DFT results

At the r2SCAN+rVV10 level, SiAsTe3 (space group R-3) shows a monolayer electron affinity of 3.84 eV, a vertical distance between the top and bottom atoms of a layer of 3.72 Å, a layer strain upon isolation from the bulk of -0.3 %, a repeat distance per layer in the bulk of 7.08 Å and a closest interlayer contact distance of 4.08 Å.
According to HSE06, an interstitial H atom in Cd3TeS2 (space group Fdd2, no. 43) (remark: further charges may be stable) has a (+1/-1) charge transition level above the VBM of 1.63 eV and a (+1/-1) charge transition level below the CBM of 0.04 eV.